Calculated properties

Within GGA-PBEsol, the (101) facet of AlCo4Ti5 [P4/mmm, #123] (film thickness 8.5 Å) is found to have a work function of 4.15 eV.
Within r²SCAN, the (001) facet of ZnIr6Ti5 [Immm, #71] (film thickness 6.2 Å) is found to have a work function of 4.76 eV.
Within GGA-PBEsol, the (001) facet of FeTi2 [I4/mmm, #139] (film thickness 9.4 Å) is found to have a work function of 3.92 eV.
Within HSE, the (10-10) facet of Cr4Mo3V2 [P-3m1, #164] (film thickness 14.5 Å) is found to have a work function of 4.10 eV.
The (11-20) facet of PbZr2C [P6_3/mmc, #194] (film thickness 5.1 Å) was studied in HSEsol, where its work function equals 3.24 eV.
Within r²SCAN, the (001) surface of K2NiF4-type K2CoF4 [I4/mmm] (19.6 Å film) is found to have a work function of 2.63 eV.
Within HSE03, a (110) slab of gallium monoxide (ca. 9 Å thick, outermost gallium exchanged for aluminum) (remark: doubtful: this k-mesh is coarse for a metal) is found to have a work function of 4.77 eV.
Within GGA-PBEsol, the (10-11) facet of Ga2Fe3 [R-3m, #166] (film thickness 16.7 Å) is found to have a work function of 4.44 eV.